Simulation summary

| Crystal | Space group | System | Functional | Remark | E_surf [J/m2] |
|---|---|---|---|---|---|
| cubic Tm3Au3Sb4 | I-43d, no. 220 | (110) surface | DFT (r2SCAN) | may be polar | 0.97 |
| hexagonal Co2Si3 | P63/mmc, no. 194 | (10-12) surface, spin-restricted | DFT (r2SCAN) | - | 1.82 |
| rhombohedral As2SeS2 | R-3m, no. 166 | (11-23) surface | r2SCAN+rVV10 | perhaps lowered by a distortion | 0.20 |
| orthorhombic Zr3ZnN | Cmcm, no. 63 | (011) surface | r2SCAN+rVV10 | - | 2.09 |
| cubic TaVCo4 | F-43m, no. 216 | (331) surface | DFT (r2SCAN) | - | 2.87 |
| BiMg2O2(PO4) | Pnma | (301) surface | DFT (r2SCAN) | - | 0.91 |
| monoclinic CsAgTe3 | C2/c, no. 15 | (11-2) surface | r2SCAN+rVV10 | - | 0.34 |
| Sc3Ru2Au | P-3m1 | (0001) surface | DFT (r2SCAN) | - | 1.73 |
| zircon-type ScVO4 | I41/amd | (101) surface | DFT (r2SCAN) | - | 0.83 |
| rhombohedral Ho2FeAl3 | R-3m, no. 166 | (11-23) surface | r2SCAN+rVV10 | - | 1.62 |
| monoclinic AgNiPd2O6 | C2/m, no. 12 | (001) surface | DFT (r2SCAN) | may be polar | 0.64 |
| tetragonal Th4AlGe | I422, no. 97 | (321) surface | r2SCAN+rVV10 | - | 1.55 |
| orthorhombic K2CuAs | Cmcm, no. 63 | (100) surface | DFT (r2SCAN) | - | 0.28 |
| monoclinic Ga2TeSe2 | Cc, no. 9 | (110) surface | r2SCAN+rVV10 | may be polar | 0.54 |
| Hf5Rh2In4 | Pbam | (041) surface | DFT (r2SCAN) | - | 1.60 |
| monoclinic Sc6CP2 | P21/c, no. 14 | (10-3) surface | DFT (PBEsol) | - | 1.46 |
| orthorhombic Sc2Ni2Cd3 | Cmmm, no. 65 | (010) surface, spin-restricted | DFT (r2SCAN) | - | 0.93 |
| trigonal Bi2SbTe3 | P-3m1, no. 164 | (0001) surface | r2SCAN+rVV10 | - | 0.16 |
| Cu2SnSe2S | Cmc21 | (001) surface | DFT (r2SCAN) | - | 0.29 |
| tetragonal Ag2InGaSe4 | I-4, no. 82 | (110) surface | r2SCAN+rVV10 | perhaps lowered by a distortion | 0.70 |
| SmNi2As2 | I4/mmm | (102) surface, no spin | DFT (r2SCAN) | - | 0.91 |
| hexagonal TmMg3Au2 | P-62m, no. 189 | (10-12) surface | DFT (r2SCAN) | - | 1.12 |
| hexagonal TbGa3 | P63/mmc, no. 194 | (10-10) surface | DFT (r2SCAN) | - | 1.03 |
| cubic ScW2 | Fd-3m, no. 227 | (311) surface | DFT (r2SCAN) | - | 2.50 |